Computed values

TmCuSi (0001) (space group P6_3/mmc), half a layer of Tm termination above CuSi; DFT-r2SCAN; E_vac − E_F 2.17 eV
C11H16NO5P (0 0 1) (space group P2_1), H termination above H and 2 C; r2SCAN+rVV10; outward relaxation of surface H atoms relative to the slab center 0.11 angstrom
ZnIn2Se2S2 (space group P1), point defect Mg(In), 1a site (0.5, 0.49, 0.0), most favorable growth conditions for the defect; r2SCAN+rVV10 with HSE06 band edges (remark: further charges may be stable); E_form (E_F at midgap) 0.83 eV
Na2CuV2O4F6·2H2O (space group P21/c), (21-1) surface, ending in O2F2 over OFH; DFT-r2SCAN; m_loc of the uppermost Cu sites 0.70 Bohr magnetons